Computed values

crystal, symmetry, system, functional, remark, γ_surf [J/m2]
BaAu5, P6/mmm, (20-21) surface, r2SCAN+rVV10, -, 0.96
YGa2, P6/mmm, (10-11) surface, r2SCAN, -, 1.12
PrNiZn, P6̄2m, "(101̄2) surface plane, ISPIN = 1", r2SCAN, -, 1.08
Y₂GaP, Cmcm, (111) surface plane, r2SCAN, -, 0.97
Rb₃TeSe₂, P6̄2m, (213̄0) surface plane, r2SCAN+rVV10, may be polar, 0.31
spinel tin nitride, Fd3̄m, (211) surface plane, r2SCAN, -, 1.75
Ti₃Sn₂O₁₀, Cmm2, (010) surface plane, r2SCAN, -, 0.80
SrSc2O4, Pnma, (410) surface, r2SCAN, -, 1.39
YCoGa₃Ge, Cmcm, "(111) surface plane, ISPIN = 1", r2SCAN, -, 1.21
ordered Ga₀.₅Al₀.₅Sb, R3m, (011̄8) surface plane, r2SCAN+rVV10, -, 0.73
Ba₈AuBi₅, I4̄, (211) surface plane, r2SCAN+rVV10, perhaps lowered by a distortion, 0.60
B₂AsP, I4̄2d, (100) surface plane, r2SCAN, -, 1.83
Ga4SnSb2Te, I-42m, (110) surface, r2SCAN+rVV10, -, 0.65
Ca₃Ag₆In₅, Immm, (010) surface plane, r2SCAN, -, 0.78
FeCo₅Al₄, P4/mmm, (110) surface plane, r2SCAN, -, 2.33
HgSiN₂, Pna2₁, (210) surface plane, r2SCAN, may be polar, 1.41